Calculated properties

crystal & space group & system & theory & remark & result \\
\hline
FeRu$_6$Sb & P4/mmm & - & LDA (VWN) & - & electronic DOS in a window of about ±0.2 eV centered on the Fermi energy 1.107 states/eV per atom \\
VPtPdCu & F-43m & - & r2SCAN+rVV10 & - & electronic DOS in a window of about ±0.2 eV centered on the Fermi energy 0.995 states/eV per atom; average electron speed at the Fermi level 2.301 10⁵ m/s \\
Co$_2$Si$_3$ & P-3m1 & at the lattice parameters of Co$_2$Al$_3$ & PBEsol & - & electronic DOS in a window of about ±0.2 eV centered on the Fermi energy 0.377 states/eV per atom \\
MgLa$_2$Zn$_3$ & P4/mmm & +3% [110]/[001] shear strain & HSE06 & - & electronic DOS in a window of about ±0.2 eV centered on the Fermi energy 0.719 states/eV per atom \\
CoPt3Ni4 & Imm2 & - & PBEsol & - & electronic DOS in a window of about ±0.2 eV centered on the Fermi energy 1.324 states/eV per atom; spin polarization near the Fermi level -59.71 %; highest spin moment of any atom 1.892 μ_B \\
rhodium (Rh) & R-3m & pressure: 1.5 GPa & TASK & - & electronic DOS in a window of about ±0.2 eV centered on the Fermi energy 1.439 states/eV per atom; average electron speed at the Fermi level 4.278 10⁵ m/s \\
Nb$_2$S$_3$Te & - & 2D sheet, uniaxial Δa/a$_0$ = +0.8%, with a the shortest lattice vector & r2SCAN+rVV10 & - & electronic DOS in a window of about ±0.2 eV centered on the Fermi energy 0.736 states/eV per atom \\
silver (Ag) & Fm-3m & -1.5% (111) biaxial strain & PBEsol+D3(BJ) & - & electronic DOS in a window of about ±0.2 eV centered on the Fermi energy 0.251 states/eV per atom; average electron speed at the Fermi level 14.48 10⁵ m/s \\
CrFe$_2$Si$_3$ & Cmmm & - & HSE06 & - & electronic DOS in a window of about ±0.2 eV centered on the Fermi energy 0.218 states/eV per atom; spin polarization near the Fermi level -8.56 %; highest spin moment of any atom 2.286 μ_B \\
IrCoAl2 & P4/mmm & +3% biaxial strain in the (001) plane, other dimensions held & LDA & - & electronic DOS in a window of about ±0.2 eV centered on the Fermi energy 0.441 states/eV per atom; average electron speed at the Fermi level 3.017 10⁵ m/s; highest spin moment of any atom 0.001 μ_B; spin polarization near the Fermi level 3.48 % \\
Rb$_3$CrTe$_4$ & I-43m & - & SOGGA & - & electronic DOS in a window of about ±0.2 eV centered on the Fermi energy 0.514 states/eV per atom; spin polarization near the Fermi level 99.82 %; highest spin moment of any atom 1.409 μ_B \\
LuNi2 Laves phase & Fd-3m & - & HSE06 & - & electronic DOS in a window of about ±0.2 eV centered on the Fermi energy 0.421 states/eV per atom; Voigt–Reuss–Hill shear modulus 45.56 GPa; Young's modulus (Voigt–Reuss–Hill average) 122.6 GPa; single-crystal elastic constant C11 172.1 GPa; single-crystal elastic constant C12 112.3 GPa; single-crystal elastic constant C44 60.47 GPa \\
Ru3Ni & Pmm2 & -1.5% biaxial strain in the (001) plane & r²SCAN & - & electronic DOS in a window of about ±0.2 eV centered on the Fermi energy 0.990 states/eV per atom; average electron speed at the Fermi level 3.524 10⁵ m/s; strain energy 11.16 meV atom⁻¹; mean in-plane normal stress in the tension-positive convention -8.989 GPa \\
Rh2NiCuAl4 & Amm2 & at 20 GPa & r2SCAN-L & - & electronic DOS in a window of about ±0.2 eV centered on the Fermi energy 0.354 states/eV per atom \\
Au$_3$AgIn$_3$Sb$_2$ & I-4m2 & -1% (110) biaxial strain & r2SCAN+SOC & - & electronic DOS in a window of about ±0.2 eV centered on the Fermi energy 0.282 states/eV per atom \\
C54 titanium disilicide & Fddd & +2.25% [100]/[001] shear strain & PBEsol & - & electronic DOS in a window of about ±0.2 eV centered on the Fermi energy 0.367 states/eV per atom; strain energy 2.614 meV atom⁻¹; tangential stress 2.623 GPa \\
ZrTi5AlAs2 & Amm2 & - & PBEsol & - & electronic DOS in a window of about ±0.2 eV centered on the Fermi energy 0.450 states/eV per atom \\
SrCaRu$_2$O$_6$ & P4/mmm & - & SCAN & doubtful: the run may have ended in a false, metastable or unconverged electronic or spin state & electronic DOS in a window of about ±0.2 eV centered on the Fermi energy 0.859 states/eV per atom; spin polarization near the Fermi level -2.41 %; highest spin moment of any atom 0.063 μ_B \\
Y3O2 & R-3m & on the lattice of Y3N2 & vdW-DF3-opt1 & doubtful: the average over energy may be far from the value at the Fermi level itself, and can even change the other way & electronic DOS in a window of about ±0.2 eV centered on the Fermi energy 0.821 states/eV per atom \\
Ru$_4$CoAu$_4$ & I4/mmm & -3.6% (100) biaxial strain & r²SCAN & - & electronic DOS in a window of about ±0.2 eV centered on the Fermi energy 0.807 states/eV per atom; spin polarization near the Fermi level -17.18 %; highest spin moment of any atom 2.174 μ_B \\
Sr$_2$Pd$_3$ZnGe$_4$ & P-4m2 & - & AM05 & - & electronic DOS in a window of about ±0.2 eV centered on the Fermi energy 0.452 states/eV per atom \\
WAg$_2$Ni$_2$ & C2/m & under biaxial strain of -3% in the (001) plane, other dimensions fixed & r²SCAN & - & electronic DOS in a window of about ±0.2 eV centered on the Fermi energy 0.333 states/eV per atom \\
HfNbCGe & P-3m1 & +2.4% (11-20) biaxial strain & PBEsol & - & electronic DOS in a window of about ±0.2 eV centered on the Fermi energy 0.378 states/eV per atom; strain energy 16.22 meV atom⁻¹; mean in-plane normal stress in the tension-positive convention 7.498 GPa \\
TiRh$_2$Al$_5$ & Cm & uniaxially strained by +0.8% along [001] & r2SCAN+D3(BJ) & - & electronic DOS in a window of about ±0.2 eV centered on the Fermi energy 0.476 states/eV per atom; strain energy 0.517 meV atom⁻¹; uniaxial tensile stress (negative in compression) 1.372 GPa \\
CaZnBiSb & I4/mmm & - & r2SCAN+SOC & - & electronic DOS in a window of about ±0.2 eV centered on the Fermi energy 0.155 states/eV per atom \\
CrAg5 & Cmmm & - & LDA & - & electronic DOS in a window of about ±0.2 eV centered on the Fermi energy 0.352 states/eV per atom; spin polarization near the Fermi level -12.19 %; highest spin moment of any atom 3.970 μ_B \\
TaIr$_8$ & I4/mmm & - & PBEsol & - & electronic DOS in a window of about ±0.2 eV centered on the Fermi energy 0.863 states/eV per atom \\
P$_2$S$_2$Se & Immm & - & PBEsol & - & electronic DOS in a window of about ±0.2 eV centered on the Fermi energy 0.269 states/eV per atom \\
LaYAl$_2$ & P4/mmm & - & vdW-DF-cx & - & electronic DOS in a window of about ±0.2 eV centered on the Fermi energy 0.404 states/eV per atom; average electron speed at the Fermi level 4.611 10⁵ m/s \\
Ag$_5$Si & Amm2 & - & r²SCAN & - & electronic DOS in a window of about ±0.2 eV centered on the Fermi energy 0.263 states/eV per atom \\
CaCuTe$_2$ & P4/mmm & - & r²SCAN & - & electronic DOS in a window of about ±0.2 eV centered on the Fermi energy 0.577 states/eV per atom; average electron speed at the Fermi level 4.494 10⁵ m/s \\
V$_2$Mn$_3$CoSn$_2$ & R3m & - & optB88-vdW & doubtful: the average over energy may be far from the value at the Fermi level itself, and can even change the other way & electronic DOS in a window of about ±0.2 eV centered on the Fermi energy 0.448 states/eV per atom \\